DFT results

Formula & Space group & Case & Theory & Volume [Å³/atom] \\
\hline
CoIr$_{5}$ & P4/mmm & - & HSE06 & 13.8 \\
InMgNSc$_{2}$ & P4/mmm & - & rev-vdW-DF2 & 17.1 \\
BaSrAgBi & F-43m & - & PBEsol+D3 & 32.8 \\
LaTi2Al4 & I4/mmm & - & r²SCAN & 19.3 \\
ordered Hf$_{0.75}$Ti$_{0.25}$O$_{2}$ & C2/m & (001)-plane biaxial strain: -2.4% & SevenNet-0 (machine-learned potential) & 12.0 \\
AtCaHO & C2/m & - & HSE03 & 22.9 \\
CaIn$_{2}$O$_{6}$Sn & R3 & (10$\bar{1}$0)-plane biaxial strain: +1.5% & r²SCAN & 13.2 \\
SiTe & Cmc21 & - & SCAN+rVV10 & 28.6 \\
KSe$_{2}$Y & C2/m & - & PET-OMat-S (machine-learned potential) & 30.0 \\
ordered InP$_{0.5}$As$_{0.375}$Sb$_{0.125}$ & P3m1 & - & PET-MAD-S 1.6+D3(BJ) (machine-learned potential) & 27.4 \\
As$_{2}$CuO$_{2}$Y$_{2}$Zn & P$\bar{4}$m2 & (110)-plane biaxial strain: +1.6% & PBEsol & 16.7 \\
AlAs$_{3}$Ga$_{3}$N & Cm & - & HSE06 & 19.4 \\